DFT results

When tetragonal As1 Cu1 Eu1 [P4/nmm] is calculated with SevenNet-0 (machine-learned potential), the energy difference ΔE with respect to the I41md phase is 65.44 meV per atom.